First-principles data

trigonal Cs3BiSbBr9 in P3m1, No. 156 / LDA / mh* (harmonic average over directions) 1.012 m_0
trigonal Y2Ga4ScAlN8 in P3m1, No. 156 / revTPSS / mh* (harmonic average over directions) 1.099 m_0
In3AlB2P3Sb3 in P31m / GGA-PBE / mh* (harmonic average over directions) 0.181 m_0
rhombohedral MgZnSi2O6 in R3, No. 146 / AM05 (remark: doubtful) / mh* (harmonic average over directions) 2.381 m_0